Simulation summary

1. Pm2Cd3F12 (P-3), interstitial H: a hydrogen-like model (on r²SCAN+rVV10's band mass) (remark: a hydrogen-like estimate; 4f levels left out) depth of the hydrogen interstitial donor level below the conduction band edge, from HSE06 0.10 eV, HSE06 depth of the defect's deepest level from the nearer band edge 0.10 eV